DD-PBE0 on HSE06 geometries gives Mn incorporated on the Ga sublattice next to Sc incorporated on the Ga sublattice in wurtzite gallium mononitride (#186) (charge -1, spin 5/2, about Cs symmetry, nucleus: Ga with 4 N at 1.90 to 1.96 Å, 3.18 Å from the atom with the most spin, mean of 2 alike) a C_Q(⁶⁹Ga) of -12.9 MHz and a Voronoi spin population of the atom of 0.011 electrons.
PBEsol on HSE06 geometries gives Li incorporated on the Ga sublattice next to N incorporated on the O sublattice in β-gallia (charge +1, spin 1, on the Ga site with 4 O at a mean 1.84 Å and the O site with 3 Ga at a mean 1.91 Å, about C1 symmetry, nucleus: Ga with 4 O at 1.83 to 1.85 Å, 3.99 Å from the atom with the most spin) a C_Q(⁶⁹Ga) of 16.6 MHz and a Voronoi spin population of the atom of 0.003 electrons.
r2SCAN on HSE06 geometries gives Tc incorporated on the Ga sublattice in indium gallium zinc oxide (InGaZnO4) (#10) (Ga and Zn ordered in rows, charge 0, spin 2, about Cs symmetry, nucleus: Ga with 5 O at 1.84 to 2.23 Å, 3.41 Å from the atom with the most spin, mean of 2 alike) a C_Q(⁶⁹Ga) of 15.5 MHz and a Voronoi spin population of the atom of 0.014 electrons.
PBEsol on HSE06 geometries predicts that Ga incorporated on the Al sublattice next to an Al-site vacancy in α-aluminium oxide (charge -2, spin 1/2, about C1 symmetry, nucleus: Ga with 6 O at 1.81 to 2.19 Å, part of the defect, 4.13 Å from the atom with the most spin) has a C_Q(⁶⁹Ga) of -16.8 MHz and a Voronoi spin population of the atom of 0.001 electrons.